Mn4FeAl5 intermetallic in P4/mmm
functional: DFT (r2SCAN)
magnetic moment: 0.0 Bohr magnetons per atom

TiP-type zirconium monophosphide
functional: DFT (r2SCAN)
magnetic moment: 0.0 Bohr magnetons per atom

AgIn3Sb2Te2 in P-4m2
functional: r2SCAN+rVV10
magnetic moment: 0.0 Bohr magnetons per atom

KEuIrH6 (potassium europium iridium hydride) in F-43m
functional: DFT (r2SCAN)
magnetic moment: 0.8 Bohr magnetons per atom